Simulation summary

Formula  System  Functional  Result
an isolated pair of neutral Al and Sn atoms  lowest electronic state found, spin-unrestricted  scalar-relativistic r2SCAN  mean-square total spin ⟨S²⟩ at a distance of 1.2 Å 0.76; mean-square total spin ⟨S²⟩ at a distance of 1.3 Å 0.76; mean-square total spin ⟨S²⟩ at a distance of 1.4 Å 0.76; mean-square total spin ⟨S²⟩ at a distance of 1.5 Å 0.77; mean-square total spin ⟨S²⟩ at a distance of 1.6 Å 0.77; mean-square total spin ⟨S²⟩ at a distance of 1.8 Å 0.77
calcium–technetium neutral-atom pair in isolation  lowest electronic state found, unrestricted calculation  scalar-relativistic r2SCAN  mean-square total spin ⟨S²⟩ at a distance of 0.6 Å 0.75; mean-square total spin ⟨S²⟩ at a distance of 0.7 Å 0.75; mean-square total spin ⟨S²⟩ at a distance of 0.8 Å 0.75; mean-square total spin ⟨S²⟩ at a distance of 0.9 Å 0.76; mean-square total spin ⟨S²⟩ at a distance of 1 Å 0.75; mean-square total spin ⟨S²⟩ at a distance of 1.1 Å 0.75
lithium–chlorine neutral-atom pair in isolation  lowest electronic state found, unrestricted calculation  scalar-relativistic r2SCAN  mean-square total spin ⟨S²⟩ at a distance of 0.05 Å 0.36; mean-square total spin ⟨S²⟩ at a distance of 0.07 Å 0.59; mean-square total spin ⟨S²⟩ at a distance of 0.1 Å 2.00; mean-square total spin ⟨S²⟩ at a distance of 0.125 Å 2.00; mean-square total spin ⟨S²⟩ at a distance of 0.15 Å 2.00; mean-square total spin ⟨S²⟩ at a distance of 0.2 Å 0.00
sodium–rhodium neutral-atom pair in isolation  lowest electronic state found, unrestricted calculation  scalar-relativistic r2SCAN  mean-square total spin ⟨S²⟩ at a distance of 0.5 Å 0.00; mean-square total spin ⟨S²⟩ at a distance of 0.6 Å 0.72; mean-square total spin ⟨S²⟩ at a distance of 0.7 Å 1.79; mean-square total spin ⟨S²⟩ at a distance of 0.8 Å 0.00; mean-square total spin ⟨S²⟩ at a distance of 0.9 Å 0.00; mean-square total spin ⟨S²⟩ at a distance of 1 Å 0.00
rubidium–gold neutral-atom pair in isolation  lowest electronic state found, unrestricted calculation  scalar-relativistic r2SCAN  mean-square total spin ⟨S²⟩ at a distance of 0.35 Å 6.02; mean-square total spin ⟨S²⟩ at a distance of 0.4 Å 6.02; mean-square total spin ⟨S²⟩ at a distance of 0.45 Å 1.01; mean-square total spin ⟨S²⟩ at a distance of 0.5 Å 2.01; mean-square total spin ⟨S²⟩ at a distance of 0.6 Å 2.01; mean-square total spin ⟨S²⟩ at a distance of 0.7 Å 2.01
an isolated pair of neutral Ta and Bi atoms  lowest electronic state found, spin-unrestricted  scalar-relativistic r2SCAN  mean-square total spin ⟨S²⟩ at a distance of 1 Å 0.00; mean-square total spin ⟨S²⟩ at a distance of 1.1 Å 0.00; mean-square total spin ⟨S²⟩ at a distance of 1.2 Å 2.01; mean-square total spin ⟨S²⟩ at a distance of 1.3 Å 2.01; mean-square total spin ⟨S²⟩ at a distance of 1.4 Å 2.19; mean-square total spin ⟨S²⟩ at a distance of 1.5 Å 2.34
cesium–thallium neutral-atom pair in isolation  lowest electronic state found, unrestricted calculation  scalar-relativistic r2SCAN  mean-square total spin ⟨S²⟩ at a distance of 0.9 Å 2.02; mean-square total spin ⟨S²⟩ at a distance of 1 Å 2.02; mean-square total spin ⟨S²⟩ at a distance of 1.1 Å 2.02; mean-square total spin ⟨S²⟩ at a distance of 1.2 Å 2.02; mean-square total spin ⟨S²⟩ at a distance of 1.3 Å 2.02; mean-square total spin ⟨S²⟩ at a distance of 1.4 Å 2.01
iron–technetium neutral-atom pair in isolation  lowest electronic state found, unrestricted calculation  scalar-relativistic r2SCAN  mean-square total spin ⟨S²⟩ at a distance of 0.25 Å 0.75; mean-square total spin ⟨S²⟩ at a distance of 0.3 Å 0.76; mean-square total spin ⟨S²⟩ at a distance of 0.35 Å 0.76; mean-square total spin ⟨S²⟩ at a distance of 0.4 Å 0.76; mean-square total spin ⟨S²⟩ at a distance of 0.45 Å 0.76; mean-square total spin ⟨S²⟩ at a distance of 0.5 Å 0.76
zinc–antimony neutral-atom pair in isolation  lowest electronic state found, unrestricted calculation  scalar-relativistic r2SCAN  mean-square total spin ⟨S²⟩ at a distance of 0.3 Å 0.76; mean-square total spin ⟨S²⟩ at a distance of 0.35 Å 1.75; mean-square total spin ⟨S²⟩ at a distance of 0.4 Å 0.75; mean-square total spin ⟨S²⟩ at a distance of 0.45 Å 0.76; mean-square total spin ⟨S²⟩ at a distance of 0.5 Å 0.75; mean-square total spin ⟨S²⟩ at a distance of 0.6 Å 0.76
yttrium–gold neutral-atom pair in isolation  lowest electronic state found, unrestricted calculation  scalar-relativistic r2SCAN  mean-square total spin ⟨S²⟩ at a distance of 1.4 Å 2.01; mean-square total spin ⟨S²⟩ at a distance of 1.5 Å 2.01; mean-square total spin ⟨S²⟩ at a distance of 1.6 Å 2.01; mean-square total spin ⟨S²⟩ at a distance of 1.8 Å 0.66; mean-square total spin ⟨S²⟩ at a distance of 2 Å 0.63; mean-square total spin ⟨S²⟩ at a distance of 2.2 Å 0.64
ruthenium–cesium neutral-atom pair in isolation  lowest electronic state found, unrestricted calculation  scalar-relativistic r2SCAN  mean-square total spin ⟨S²⟩ at a distance of 0.35 Å 0.75; mean-square total spin ⟨S²⟩ at a distance of 0.4 Å 0.76; mean-square total spin ⟨S²⟩ at a distance of 0.45 Å 0.75; mean-square total spin ⟨S²⟩ at a distance of 0.5 Å 0.75; mean-square total spin ⟨S²⟩ at a distance of 0.6 Å 0.75; mean-square total spin ⟨S²⟩ at a distance of 0.7 Å 0.77
isolated neutral Y–Y atom pair  lowest electronic state found, unrestricted calculation  scalar-relativistic r2SCAN  mean-square total spin ⟨S²⟩ at a distance of 2.2 Å 0.00; mean-square total spin ⟨S²⟩ at a distance of 2.4 Å 6.06; mean-square total spin ⟨S²⟩ at a distance of 2.6 Å 6.02
carbon–iodine neutral-atom pair in isolation  lowest electronic state found, unrestricted calculation  scalar-relativistic r2SCAN  mean-square total spin ⟨S²⟩ at a distance of 1.8 Å 0.76; mean-square total spin ⟨S²⟩ at a distance of 2 Å 0.76
beryllium–krypton neutral-atom pair in isolation  lowest electronic state found, unrestricted calculation  scalar-relativistic r2SCAN  mean-square total spin ⟨S²⟩ at a distance of 1.4 Å 0.00; mean-square total spin ⟨S²⟩ at a distance of 1.5 Å 0.00; mean-square total spin ⟨S²⟩ at a distance of 1.6 Å 0.00; mean-square total spin ⟨S²⟩ at a distance of 1.8 Å 0.00; mean-square total spin ⟨S²⟩ at a distance of 2 Å 0.00; mean-square total spin ⟨S²⟩ at a distance of 2.2 Å 0.00
an isolated pair of neutral H and Os atoms  lowest electronic state found, spin-unrestricted  scalar-relativistic r2SCAN  mean-square total spin ⟨S²⟩ at a distance of 0.07 Å 3.75; mean-square total spin ⟨S²⟩ at a distance of 0.1 Å 3.75; mean-square total spin ⟨S²⟩ at a distance of 0.125 Å 3.75; mean-square total spin ⟨S²⟩ at a distance of 0.15 Å 3.76; mean-square total spin ⟨S²⟩ at a distance of 0.2 Å 3.76; mean-square total spin ⟨S²⟩ at a distance of 0.25 Å 3.76
yttrium–lutetium neutral-atom pair in isolation  lowest electronic state found, unrestricted calculation  scalar-relativistic r2SCAN  mean-square total spin ⟨S²⟩ at a distance of 0.8 Å 2.01; mean-square total spin ⟨S²⟩ at a distance of 0.9 Å 2.02; mean-square total spin ⟨S²⟩ at a distance of 1 Å 0.00; mean-square total spin ⟨S²⟩ at a distance of 1.1 Å 0.00; mean-square total spin ⟨S²⟩ at a distance of 1.2 Å 2.01; mean-square total spin ⟨S²⟩ at a distance of 1.3 Å 6.01